DFT results

- amorphous InGaZnO_x (In/Ga/Zn molar ratio 2/3/1), O vacancy (charge +1; the missing O was bonded to 3 In; nearest metals In at 1.7 Å, In at 2.2 Å, In at 2.3 Å, Ga at 3.1 Å and Zn at 3.4 Å): HSE06 (remark: not checked against measurements; a learned potential made the glass) ΔE vs. the mean of the q+1 and q−1 charge states (state q never stable if ΔE > 0) 0.86 eV
- amorphous In-Ga-Zn oxide (In:Ga:Zn = 1:2:1), O vacancy (charge +1; the missing O was bonded to 2 Ga and 1 Zn; nearest metals Ga at 1.9 Å, Zn at 1.9 Å, Ga at 1.9 Å, Ga at 3.1 Å and Ga at 3.3 Å): HSE06 (remark: not checked against measurements; a learned potential made the glass; the structure isn't a minimum in HSE06) ΔE vs. the mean of the q+1 and q−1 charge states (state q never stable if ΔE > 0) 2.28 eV
- amorphous Ga-Zn oxide (Ga:Zn = 5:1), O vacancy holding one H (charge 0; as H on metal; the missing O was bonded to 3 Ga; nearest metals Ga at 2.0 Å, Ga at 2.0 Å, Ga at 2.1 Å, Ga at 3.2 Å and Ga at 3.4 Å): HSE06 (remark: not checked against measurements; a learned potential made the glass; it may ionize in a larger cell) ΔE vs. the mean of the q+1 and q−1 charge states (state q never stable if ΔE > 0) 0.83 eV
- amorphous In-Ga-Zn oxide (In:Ga:Zn = 1:1:4), interstitial H (charge 0; as H on metal; nearest metals Zn at 1.7 Å, Zn at 2.0 Å, Zn at 3.0 Å, Zn at 3.2 Å and In at 3.3 Å): HSE06 (remark: not checked against measurements; a learned potential made the glass; the structure isn't a minimum in HSE06) negative-U indicator E(q) − [E(q+1) + E(q−1)]/2, positive if this form is never stable, counting only the hydride at -1 2.10 eV